[r2SCAN+U+rVV10] CrTiNbO6 (chromium titanium niobium oxide) [P42nm, #102], (101) slab: surface energy = 1.75 J m⁻²
[r2SCAN] intermetallic Sc5Pb3(10-10) surface [P63/mcm, #193]: surface energy = 1.14 J m⁻²
[r2SCAN] thortveitite-type calcium pyroarsenate(001) surface [C2/m, #12]: surface energy = 0.76 J m⁻²
[r2SCAN+rVV10] RhAl31Bi16Sb16 [C2], (101) surface: surface energy = 0.82 J m⁻²
[r2SCAN+rVV10] SrPb7Ti12O32 (strontium lead titanium oxide) [Cm, #8], (11-1) slab: surface energy = 0.85 J m⁻²
[r2SCAN+U] CaZrMo(PO4)3(10-14) surface [R3c, #161]: surface energy = 0.85 J m⁻²
[PBEsol] intermetallic Tb2Ni2Zn(013) surface [Immm, #71], no spin: surface energy = 1.40 J m⁻²
[r2SCAN] Ti5N4 (titanium nitride) [P-3m1, #164], (10-13) slab: surface energy = 1.64 J m⁻²
[r2SCAN+rVV10] C3H3O3N7(01-1) surface [P-1, #2]: surface energy = 0.17 J m⁻²
[r2SCAN] Ca5Zr3F22 (calcium zirconium fluoride) [P21212, #18], (011) slab: surface energy = 0.57 J m⁻²
[r2SCAN] MgSnTeO6(0001) surface [P-31c, #163]: surface energy = 0.72 J m⁻²
[r2SCAN+rVV10] Y2BiO2 (yttrium bismuth oxide) [I4/mmm, #139], (103) slab: surface energy = 1.00 J m⁻²
[r2SCAN] intermetallic La3In2(001) surface [Immm, #71]: surface energy = 0.83 J m⁻²
[r2SCAN] SrMnO3 [Pm-3m], (100) surface (remark: may be polar): surface energy = 1.34 J m⁻²
[r2SCAN] Ca2Pt4GaGe3 (calcium platinum gallium germanide) [P-4m2, #115], (101) slab: surface energy = 1.02 J m⁻²
[r2SCAN] intermetallic Fe5Sn(010) surface [C2/m, #12]: surface energy = 1.84 J m⁻²
[r2SCAN] BiZr4Te3 (bismuth zirconium telluride) [P-6m2, #187], (10-11) slab: surface energy = 0.84 J m⁻²
[r2SCAN] intermetallic Mn3Fe3Cu2(001) surface [Pmmm, #47]: surface energy = 1.85 J m⁻²
[r2SCAN] CuGe2As3(13-3) surface [Cc, #9]: surface energy = 0.72 J m⁻²
[r2SCAN] intermetallic Cu24Al5(100) surface [I-43m, #217]: surface energy = 1.56 J m⁻²
[r2SCAN+rVV10] HfCd7Sb16 (hafnium cadmium antimonide) [I222, #23], (110) slab (remark: perhaps lowered by a distortion): surface energy = 0.46 J m⁻²
[PBEsol] La3Si (lanthanum silicide) [Pnma, #62], (101) slab: surface energy = 0.94 J m⁻²
[r2SCAN] intermetallic Hf2Ni7(111) surface [C2/m, #12], no spin: surface energy = 2.63 J m⁻²
[r2SCAN] IrGe4 [P3121], (10-12) surface: surface energy = 1.05 J m⁻²